First-principles data

ScInMnMoO6 (R3, rhombohedral) by rSCAN (remark: doubtful: it includes the strain energy of another functional's geometry) -> formation energy -2.39 eV/atom
Ta2Pt2SiGe (Pm, monoclinic) by DFT (PBEsol) -> volume 15.5 Å³/atom
LiScTl2F6 (Fm-3m, cubic) by HISS -> calculated widest gap near the Fermi level 5.902 eV, calculated gap between filled and empty levels 5.902 eV
AuCuSeS3 (P21/m, monoclinic), (001) facet, film thickness 15.3 Å by r2SCAN meta-GGA -> electron affinity 4.63 eV
VPt2S4Te2 (P-1, triclinic), Vac(Pt)[0], cell size N_atoms = 36 by HSE06+D3(BJ) -> density of states within about 0.4 eV of the Fermi level 0.179 states/eV per atom, spin polarisation near the Fermi level 7.72 %, net spin moment of the cell 1.963 μB, largest spin moment on one atom 1.415 μB
V2WCr3 (Cmmm, orthorhombic), (100) facet, film thickness 8.3 Å by r2SCAN meta-GGA -> density of states within about 0.2 eV of the Fermi level 0.878 states/eV per atom
ScHf4N5 (C2/m, monoclinic), P(N) (site 1 of 3), 1-in-15 replacement by r2SCAN meta-GGA (remark: doubtful) -> substitution energy 3.22 eV
InBi (P-6m2, hexagonal), (11-20) facet, film thickness 15.4 Å by HSE06 hybrid DFT (remark: doubtful: it includes the strain energy of another functional's geometry) -> surface energy 0.21 J/m2
Ga2B4As3Sb3 (P3m1, trigonal), As(B)[0] (site 2 of 4), cell size N_atoms = 36 by LMBJ (remark: doubtful) -> net spin moment of the cell 0.361 μB, largest spin moment on one atom 0.018 μB
Sr3Pd4Sb4 (Pmmm, orthorhombic), Sb(Pd)[0] (site 2 of 3), cell size N_atoms = 33 by HISS -> density of states within about 0.4 eV of the Fermi level 0.294 states/eV per atom
Cu4InSn2Bi (Pmm2) by r2SCAN meta-GGA -> formation energy 0.04 eV/atom
Fe2Ga2S5, In(Fe) in a sheet, 1-in-8 replacement by r2SCAN meta-GGA (remark: not the ground state) -> spin polarisation near the Fermi level -94.30 %, net spin moment of the cell 27 μB, largest spin moment on one atom 3.492 μB
Na4MgSi2Se6 (C2, monoclinic) by HSE06 hybrid DFT -> lattice constant a 7.666 Å, lattice constant b 11.87 Å, lattice constant c 7.080 Å, density 3.478 g/cm³, mean distance to the nearest neighbour 2.524 Å, β of the conventional cell 106.6 °; vs lab value: density 3.506 g/cm³ (monoclinic, from X-ray cell)
AgCuIn2Te4 (I-42m, tetragonal), Cd(Ag), 1-in-4 replacement by r2SCAN meta-GGA -> lattice constant a 6.430 Å, lattice constant c 12.62 Å, mean distance from the doped site to its 4 nearest neighbours 2.853 Å, change in volume per atom 1.549 %
HfNb11 (Cmmm, orthorhombic), (010) facet, film thickness 13.9 Å by r2SCAN meta-GGA -> density of states within about 0.2 eV of the Fermi level 1.318 states/eV per atom
TiVSi (P4/nmm, tetragonal) by MS1 -> density of states within about 0.4 eV of the Fermi level 0.543 states/eV per atom
Zr5Cu2Al (I4/mmm), (100) surface, 6.4 Å film by r2SCAN meta-GGA -> mean distance to the nearest neighbour 2.789 Å, distance between the film's outermost nuclei 4.404 Å, shortest distance between two atoms 2.642 Å
La3Pt2NiSn3, (10-10) film, film thickness ~13 Å, plane indexed on the ordered lattice by r2SCAN meta-GGA -> density of states within about 0.2 eV of the Fermi level 0.471 states/eV per atom
Ca2Pd6Ga (C2/m, monoclinic), Cu(Pd) (11-fold site), 1-in-24 replacement by r2SCAN meta-GGA -> density of states within about 0.4 eV of the Fermi level 0.341 states/eV per atom
TiCu3Zn4 (P4/mmm, tetragonal), Au(Cu) (site 2 of 3), 1-in-12 replacement by HSE06 hybrid DFT (remark: doubtful: it includes the strain energy of another functional's geometry) -> substitution energy -0.53 eV
Ta4W4Mo3 (C2/m), (100) surface, 14.3 Å film by MGGAC -> density of states within about 0.2 eV of the Fermi level 0.711 states/eV per atom
CaLaS2, (110) film, ~12 Å slab cut parallel to {100} of the cubic parent structure, with Pb occupying the outermost Ca sites by WC -> work function 2.21 eV
ordered Ta0.5Nb0.5N (P-6m2, hexagonal), (11-20) facet, film thickness 4.4 Å by DFT (PBEsol) -> surface energy 3.37 J/m2
Ca3ScTi2O9 (P-3m1, trigonal) by HSE06 hybrid DFT -> density of states within about 0.4 eV of the Fermi level 0.306 states/eV per atom, highest zone-centre vibration of the computed cell 851.0 cm⁻¹